formula & symmetry & functional & unit cell dimension a [Å] & c lattice constant [Å] & expt. \\
\hline
wurtzite zinc selenide & P6$_{3}$mc, #186 & r2SCAN & 4.000 & 6.570 & a = 3.98, c = 6.53 Å (wurtzite) \\